With HSE06 on r2SCAN geometries, we obtain for an O atom (bonded to 1 In, 1 Ga and 2 Zn; 3.07 Å from the defect) at an O vacancy holding one H (charge -1; as H on metal; the missing O was bonded to 2 In, 1 Ga and 1 Zn; nearest metals Zn at 1.9 Å, Ga at 2.0 Å, In at 2.6 Å, In at 2.8 Å and Ga at 3.2 Å) in amorphous InGaZnO4 of low density (5.53 g/cm³) (remark: such values missed their lab check; a learned potential made the glass; metals trap two of the electrons, and in HSE06 such forms are almost never as stable as charge +1) a quadrupole coupling C_Q of ¹⁷O of -1.39 MHz.